Computed values

Q: What does r2SCAN on r2SCAN+rVV10 geometries give for an F atom (bonded to Mo; F-Mo 1.83 Å) of intact adsorbed MoF6 on monoclinic HfO<sub>2</sub> with a fluorinated (001) face carrying bridging fluorine at an areal density of 7.6 nm⁻² (0.95 nm⁻² coverage) (remark: one of several forms of this termination; the surface is metastable, as it has a lower form; partly dissociated, with a bond stretched by over 18%; at best metastable, as a reacted form is lower; less sure, as electrons probably drifted into a level that the hole pulls down)?
A: The F Bader charge (core-hole state, incl. hole charge) is 0.07 e and the Bader electron gain ΔN of the adsorbate in response to core ionization (overestimates the transferred charge) is 0.37.